pristine W(110), reaction Hf(NMe2)4 → Hf(NMe2)3* + NMe2* (Hf(NMe2)4 = tetrakis(dimethylamido)hafnium) at a full inhibitor layer of 1-octanethiol (bound by OctSH → C8H17S* + ½ H2; 6.1 per nm²), lateral cell area: 1.48 nm² by rev-vdW-DF2//r2SCAN+rVV10 (remark: not checked against measurements; from a constrained structure, not a true saddle; the inhibitors move aside, over an unknown barrier) -> ETS relative to the separated reactants 14.96 eV, ETS − EIS, with the adsorbed state as initial state (IS) 15.40 eV, change in transition-state energy on inhibition, inhibited minus uninhibited, most favourable site on each surface 17.96 eV
bare TiN(100), reaction [C6H6N]* + Si2Cl6 → Cl* + [C6H6N]Si(SiCl3)Cl2 at a full inhibitor layer of aniline (bound by aniline → C6H6N* + ½ H2; 4.5 per nm²), 1.78 nm² cell by r2SCAN+rVV10 (remark: not checked against measurements; a higher saddle may lie on the way) -> ETS relative to the separated reactants 2.14 eV
pristine Ru(0001), reaction Hf(NMe2)4 → Hf(NMe2)3* + NMe2* (Hf(NMe2)4 = tetrakis(dimethylamido)hafnium) at a full inhibitor layer of phenol (bound by phenol → C6H5O* + ½ H2; 2.5 per nm²), lateral cell area: 1.57 nm² by r2SCAN+rVV10 (remark: not checked against measurements; from a constrained structure, not a true saddle; the inhibitors move aside, over an unknown barrier) -> ETS relative to the separated reactants 1.01 eV, ETS − EIS, with the adsorbed state as initial state (IS) 1.94 eV, change in transition-state energy on inhibition, inhibited minus uninhibited, most favourable site on each surface 4.21 eV
a-Al₂O₃ slab with 7.2 surface OH per nm², reaction O-H* + MoCl5 → O-MoCl4* + HCl at a full inhibitor layer of 1,2-ethanedithiol (bound by ethanedithiol + OH* → C2H5S2* + H2O; 2.7 per nm²), lateral cell area: 1.11 nm² by HSE06-D3(BJ)//r2SCAN+rVV10 (remark: not checked against measurements; an unconfirmed saddle; one patch of a glass that a learned potential made; the slab has a lower form) -> ETS relative to the separated reactants 0.34 eV, ETS − EIS, with the adsorbed state as initial state (IS) 1.83 eV, change in transition-state energy on inhibition, inhibited minus uninhibited, most favourable site on each surface 1.79 eV
F-terminated amorphous HfO₂ (6.7 F nm⁻²), reaction [C4H9S]* + Ru(tmm)(CO)3 → [C4H9S]Ru(tmm)(CO)2* + CO (Ru(tmm)(CO)3 = tricarbonyl(trimethylenemethane)ruthenium) at a full inhibitor layer of butanethiol (bound by BuSH + F* → C4H9S* + HF; 4.2 per nm²), less one molecule per cell,, lateral cell area: 1.19 nm² by r2SCAN+rVV10 (remark: not checked against measurements; an unconfirmed saddle; one patch of a glass that a learned potential made; the slab has a lower form) -> ETS relative to the separated reactants 1.23 eV, ETS − EIS, with the adsorbed state as initial state (IS) 2.00 eV
pristine Mo(110), reaction MoCl5 → MoCl4* + Cl* at a full inhibitor layer of phenylphosphonic acid (bound by PhPO3H2 → PC6H6O3* + ½ H2; 2.0 per nm²), lateral cell area: 1.54 nm² by optB88-vdW//r2SCAN+rVV10 (remark: not checked against measurements; from a constrained structure, not a true saddle; the inhibitors move aside, over an unknown barrier) -> ETS relative to the separated reactants -1.40 eV
pristine Cu(111), reaction HfCp2Me2 → Hf(C5H5)2Me* + Me* (HfCp2Me2 = bis(cyclopentadienyl)dimethylhafnium) at a full inhibitor layer of 3-hexyne (bound by hexyne → C6H9* + ½ H2; 2.7 per nm²), lateral cell area: 1.48 nm² by r2SCAN+rVV10 (remark: not checked against measurements; from a constrained structure, not a true saddle; the inhibitors move aside, over an unknown barrier) -> ETS relative to the separated reactants 1.07 eV, ETS − EIS, with the adsorbed state as initial state (IS) 1.65 eV, change in transition-state energy on inhibition, inhibited minus uninhibited, most favourable site on each surface 1.43 eV
OH-terminated hexagonal La₂O₃(0001) at a coverage of 10.0 OH nm⁻², reaction [C6H6N]* + Ru(EtCp)2 → EtCp* + [C6H6N]Ru(EtCp) (Ru(EtCp)2 = bis(ethylcyclopentadienyl)ruthenium) at a full inhibitor layer of aniline (bound by aniline + OH* → C6H6N* + H2O; 3.3 per nm²), lateral cell area: 1.20 nm² by HSE06-D3(BJ)//r2SCAN+rVV10 (remark: not checked against measurements; from a constrained structure, not a true saddle; the slab has a lower form; the surface has many forms, and lower ones may exist) -> ETS relative to the separated reactants 5.15 eV, ETS − EIS, with the adsorbed state as initial state (IS) 6.02 eV
bare (001) face of TiSi₂ in the C54 structure (Strukturbericht notation), reaction Ru(acac)3 → C15H20O6Ru* + H* (by C-H scission; Ru(acac)3 = tris(acetylacetonato)ruthenium), lateral cell area: 1.57 nm² by r2SCAN+rVV10 (remark: this method missed its lab check on barriers; crowded by its periodic images; other bonds change too; the slab has a lower form) -> ETS relative to the separated reactants -5.54 eV
dried amorphous SiO₂ with 1.4 × 10¹⁴ free OH/cm² and strained, exposed surface Si, reaction [C4H9S]* + Ru(EtCp)2 → EtCp* + [C4H9S]Ru(EtCp) (Ru(EtCp)2 = bis(ethylcyclopentadienyl)ruthenium) at a full inhibitor layer of butanethiol (bound by BuSH → C4H9S* + H*; 0.7 per nm²), lateral cell area: 1.45 nm² by rev-vdW-DF2//r2SCAN+rVV10 (remark: not checked against measurements; from a constrained structure, not a true saddle; one patch of a glass that a learned potential made; the slab has a lower form) -> ETS relative to the separated reactants 2.04 eV, ETS − EIS, with the adsorbed state as initial state (IS) 2.86 eV
hydrogen-terminated silicon (110) surface with one H atom on each topmost Si, reaction Si-H* + RuO4 → Si-(RuO4·H)*, lateral cell area: 1.25 nm² by HSE06-D3(BJ)//r2SCAN+rVV10 with a ωB97M-V cluster correction (remark: r2SCAN+rVV10 missed its lab check on barriers; a lower path may exist) -> ETS relative to the separated reactants 0.00 eV
model of the native oxide film on cobalt, wurtzite CoO(0001) with bridging OH at a surface density of 5.7 nm⁻², reaction [C4H9O3P]* + MoCl5 → Cl* + [C4H9O3P]MoCl4* at a full inhibitor layer of butylphosphonic acid (bound by BuPO3H2 → PC4H10O3* + H*; 2.8 per nm²), less one molecule per cell,, lateral cell area: 1.40 nm² by r2SCAN+rVV10 (remark: not checked against measurements; a lower path may exist; from a constrained structure, not a true saddle; its electronic state is in doubt; the reference layer relaxed to a lower form; the top may be a constrained point on the way into the layer) -> ETS relative to the separated reactants -1.01 eV